Calculated properties

r²SCAN+rVV10 gives V2CO2 (I-4m2) a net magnetization of 0.4 μB per atom. LDA (VWN) gives a (001) film of TiAu2 (about 13 Å thick, with Hg for the outermost Au) (remark: doubtful) a net magnetization of 0.1 μB per atom. LAK gives a sheet of CdCl2-type CoCl2 (layer count 2) a net magnetization of 1.0 μB per atom. LDA predicts that a (100) film of ThCo2As2 (slab thickness of about 8 Å, indexed in the ordered cell, Co atoms nearest the surface replaced with Ru) has a net magnetization of 0.0 μB per atom. HSE06 gives a sheet of MnCrAl2O4Cl4 (Fmm2) (1-layer-thick film) a net magnetization of 0.6 μB per atom. LDA gives HfZrV2S8 (C2/m) a net magnetization of 0.1 μB per atom. PBE gives Ti3Co3SiGe2 (P-6) a net magnetization of 0.1 μB per atom. PBE+D3(BJ) gives a sheet of VSnS2Se2 (Pm) (2 layers) a net magnetization of 0.1 μB per atom. PBEsol gives the (11-20) surface of CuCrSe2 (R3m) (3.7 Å film) a net magnetization of 0.8 μB per atom. HSE06 predicts that a sheet of MnAsS3 (remark: not the ground state) has a net magnetization of 0.6 μB per atom. r2SCAN gives the CoPdNi (11-20) surface (P3m1) (6.5 Å thick) a net magnetization of 1.1 μB per atom. PBEsol predicts that the (010) surface of Fe5Co (Cmmm) (6.0 Å film) has a net magnetization of 2.5 μB per atom. r²SCAN+rVV10 gives ZrCoH3 (Cmcm) a net magnetization of 0.3 μB per atom. PBEsol predicts that the L12 Fe3Pt (1 1 1) surface (Pm-3m) (8.5 Å thick) has a net magnetization of 2.1 μB per atom. r²SCAN+rVV10 gives the C14 Laves phase TaCo2 (10-10) surface (8.3 Å thick) a net magnetization of 1.1 μB per atom. HSE06 predicts that MnTe (P63/mmc) has a net magnetization of 2.1 μB per atom.